Computed values

formula & symmetry & system & method & result \\
\hline
vanadium molybdenum nitride VMoN & P4/nmm & - & HISS & density of states within about 0.2 eV of the Fermi energy 0.341 states/eV per atom \\
CdZrAg & P63/mmc & - & r2SCAN & density of states within about 0.2 eV of the Fermi energy 0.431 states/eV per atom; free-carrier plasma energy averaged over all directions 4.331 eV; free-carrier plasma energy in the ab plane 2.366 eV; c-axis Drude plasma frequency 6.714 eV; (ρλ)_avg over directions 15.57 10⁻¹⁶ Ω m²; in-plane ρ$_0$ × λ (⊥ c) 39.61 10⁻¹⁶ Ω m² \\
ZrCuGeSi & P4/nmm & - & LDA & density of states within about 0.2 eV of the Fermi energy 0.411 states/eV per atom \\
Ta-Fe compound Ta$_5$Fe & P4/mmm & +2.4% biaxial strain in the (100) plane, other dimensions held & LDA & density of states within about 0.2 eV of the Fermi energy 0.908 states/eV per atom; near-E$_F$ spin polarization 4.98 %; maximum site-projected spin moment 0.718 μ_B \\
SrGaB$_2$O$_6$ & R-3 & - & HSE06 & density of states within about 0.2 eV of the Fermi energy 0.562 states/eV per atom \\
CaCrMnP2 & I-4m2 & -1.5% biaxial strain in the (100) plane & PBEsol & density of states within about 0.2 eV of the Fermi energy 0.568 states/eV per atom; near-E$_F$ spin polarization 1.38 %; maximum site-projected spin moment 1.606 μ_B; elastic strain energy 3.858 meV per atom; avg. in-plane stress (+ = tension) -2.931 GPa \\
Ti$_2$InC MAX phase & - & +2.4% biaxial strain in the (10-10) plane & PBEsol & density of states within about 0.2 eV of the Fermi energy 0.321 states/eV per atom; elastic strain energy 15.67 meV per atom; avg. in-plane stress (+ = tension) 6.790 GPa \\
La-Rh-Ni compound La$_2$RhNi$_2$ & Immm & - & r2SCAN & density of states within about 0.2 eV of the Fermi energy 0.805 states/eV per atom; free-carrier plasma energy averaged over all directions 3.342 eV; (ρλ)_avg over directions 15.23 10⁻¹⁶ Ω m² \\